compound, space group, functional, enthalpy of formation [eV/atom]
LiOsV2, F-43m, r²SCAN, 0.07
BiO6RbTi2, P4/mmm, r²SCAN+rVV10, -2.64